compound; symmetry; case; functional; remark; result
2H-ScCuO2; P63/mmc; -1% uniaxial strain along [0001]; PBEsol; -; "energy relative to the unstrained cell 1.217 meV/atom; uniaxial stress, positive in tension -3.095 GPa"
BeCs4As2; R-3m; -; PET-OMat-S+D3(BJ) (machine-learned potential); -; formation energy -0.38 eV per atom
Rb2CsAs; Fm-3m; -; SCAN+rVV10; -; formation energy -0.40 eV per atom
AlZr2Y; P4/mmm; -; optPBE-vdW; doubtful; mean Fermi velocity 2.271 10⁵ m/s
AlAuZr; P-6m2; -; PBEsol; -; lowest optical phonon at the zone centre (negative if imaginary) 93.93 cm⁻¹
Hf3ZrS5Te3; P3m1; -; rVV10; without LO-TO splitting; highest zone-center phonon 299 cm⁻¹
calcite (calcium carbonate); -; -; LDA; -; calculated smallest direct gap 5.079 eV
ordered In0.4Al0.6P0.2As0.8; I-4m2; strained +1.2% in shear between [001] and [100]; r2SCAN; without LO-TO splitting; highest zone-center phonon 412 cm⁻¹
Al2CuNiPt2Ti2; P-4m2; at 10 GPa; LDA; -; density of states within about 0.2 eV of the Fermi level 0.620 states/eV per atom
AgCu2Ru3; P3m1; lattice parameters set to Ru3Ir2Ag values; PBEsol; -; "density of states within about 0.2 eV of the Fermi level 1.067 states/eV per atom; spin polarisation near the Fermi level -1.52 %; largest spin moment on one atom 0.341 μB; Drude plasma energy (mean over directions) 5.474 eV; Drude plasma energy (in the basal plane) 6.108 eV; Drude plasma energy (along c) 3.911 eV"
ordered PbZn1.5Cd0.5O3; C2; -; r²SCAN+D3(BJ); -; electron effective mass 0.89 electron masses
HfNa2K2Te4; C222; -; HISS; -; "calculated smallest direct gap 3.051 eV; hole mass (harmonic mean over directions) 0.930 m_e"